Calculated properties

crystal	symmetry	system	functional	remark	energy of formation [eV]
BiSb<sub>3</sub>Se<sub>3</sub>Te<sub>3</sub>	Cm	V<sub>Se</sub><sup>0</sup> (next to 6 Sb), 30-atom supercell, elemental reference states	SevenNet-l3i5+D3(BJ) (machine-learned potential)	-	1.57
K<sub>5</sub>RbS<sub>6</sub>	Amm2	O<sub>i</sub><sup>0</sup>, 36-atom supercell, elemental reference states	PBE	-	-1.41
WMoN<sub>2</sub>	Pmm2	Mo<sub>W</sub><sup>0</sup>, 32-atom supercell, elemental reference states	PBE	-	-0.47
Rb<sub>2</sub>MnS<sub>2</sub>	Ibam	H<sub>i</sub><sup>0</sup>, 30-atom supercell, elemental reference states	r²SCAN+rVV10	not the ground state; doubtful: it includes the strain energy of another functional's geometry	1.05
costibite CoSbS	-	S<sub>Sb</sub><sup>0</sup>, 24-atom supercell, elemental reference states	rev-vdW-DF2	doubtful: it includes the strain energy of another functional's geometry	-0.10
InAlPAs	Pmm2	V<sub>In</sub><sup>0</sup>, 32-atom supercell, elemental reference states	LDA	-	3.80
SnZnSe<sub>2</sub>	R3m	V<sub>Sn</sub><sup>0</sup>, 28-atom supercell, elemental reference states	PET-OMAD-S+D3(BJ) (machine-learned potential)	-	1.84
galena (PbS)	Fm-3m	O<sub>i</sub><sup>0</sup>, 32-atom simulation cell, Pb-rich chemical potentials	SevenNet-l3i5 (machine-learned potential)	-	-0.26
ZrTa<sub>2</sub>HfN<sub>2</sub>	P4mm	Ta<sub>Hf</sub><sup>0</sup>, 24-atom supercell, elemental reference states	PBEsol	-	0.42
MgZnO2	Cm	neutral O vacancy (site 8 of 8), 32-atom cell, from the pure elements	MACE-MPA-0 (machine-learned potential)	-	4.78
Ge<sub>3</sub>Si	Cm	V<sub>Ge</sub><sup>0</sup> (site 1 of 9), 36-atom simulation cell, Si-rich chemical potentials	MACE-MPA-0 (machine-learned potential)	-	1.85
LuNaSSe	I4<sub>1</sub>md	S<sub>Se</sub><sup>0</sup>, 32-atom supercell, elemental reference states	r2SCAN	-	-0.40